DFT results

Formula  Space group  Theory  Result  lab value
Ga₅Ni₂La  Immm, No. 71  r2SCAN  theoretical density 7.47 g/cm³; ΔE vs. competing phases 8 meV per atom; atomisation energy per atom 3.99 eV per atom; density of states at the Fermi level 0.32 per eV per atom  -
ZrSnTe  P4/nmm  r²SCAN+rVV10  theoretical density 7.71 g/cm³; ΔE vs. competing phases -51 meV per atom; atomisation energy per atom 4.81 eV per atom; density of states at the Fermi level 0.22 per eV per atom  density 7.826 g/cm³ (tetragonal, calculated from X-ray cell)
Rb16Hg7NiF32  Pmmm  r²SCAN0  theoretical density 5.16 g/cm³; ΔE vs. competing phases 7 meV per atom  -
Zn₃Hf₃O  Fd3̄m, No. 227  r2SCAN  theoretical density 11.63 g/cm³; ΔE vs. competing phases 68 meV per atom; atomisation energy per atom 4.73 eV per atom; density of states at the Fermi level 0.61 per eV per atom  -
Y3Zn2Al  P-3m1  r²SCAN+rVV10  theoretical density 5.16 g/cm³; ΔE vs. competing phases 4 meV per atom; atomisation energy per atom 3.77 eV per atom; density of states at the Fermi level 0.70 per eV per atom  -
Hg₅PdPr  P4/mmm, No. 123  r2SCAN  theoretical density 12.24 g/cm³; ΔE vs. competing phases -4 meV per atom; density of states at the Fermi level 0.59 per eV per atom  -
SnTiO₄  P4̄2₁m, No. 113  r²SCAN+rVV10  theoretical density 5.71 g/cm³; ΔE vs. competing phases 40 meV per atom; atomisation energy per atom 5.92 eV per atom  -
MoMg₂O₄  P4₁22, No. 91  r²SCAN+U  theoretical density 4.39 g/cm³; ΔE vs. competing phases 30 meV per atom  -
ScBiTe₃  P2/m, No. 10  rev-vdW-DF2  theoretical density 6.52 g/cm³; ΔE vs. competing phases 42 meV per atom  -
PtCaTeO₆  P312, No. 149  r2SCAN  theoretical density 6.47 g/cm³; ΔE vs. competing phases -53 meV per atom; atomisation energy per atom 4.58 eV per atom  -
Pd₄Ca₃As₄  Immm, No. 71  r2SCAN  theoretical density 6.34 g/cm³; ΔE vs. competing phases 20 meV per atom; atomisation energy per atom 4.05 eV per atom; density of states at the Fermi level 0.44 per eV per atom  -
inverse spinel SnZn₂O₄  Imma, No. 74  r2SCAN  theoretical density 6.42 g/cm³; ΔE vs. competing phases 19 meV per atom; atomisation energy per atom 4.23 eV per atom  SnZn2O4 (spinel, Fd-3m): density 6.393 g/cm³ (X-ray density)
MnP-type FeAs  Pnma  r2SCAN  theoretical density 7.76 g/cm³; ΔE vs. competing phases -2 meV per atom; atomisation energy per atom 3.87 eV per atom; density of states at the Fermi level 0.08 per eV per atom  density 7.83 g/cm³ (298 K)
VSnO₄  Cmmm, No. 65  r2SCAN  theoretical density 5.92 g/cm³; ΔE vs. competing phases 43 meV per atom; atomisation energy per atom 5.43 eV per atom  -
β-Sr2SiO4  P21/c  r²SCAN+rVV10  theoretical density 4.60 g/cm³; ΔE vs. competing phases -64 meV per atom; atomisation energy per atom 6.23 eV per atom  Sr2SiO4 (phase not stated): density 4.5 g/cm³
AlCuHo  P6̄2m, No. 189  r2SCAN  theoretical density 7.61 g/cm³; ΔE vs. competing phases -56 meV per atom; density of states at the Fermi level 0.59 per eV per atom  -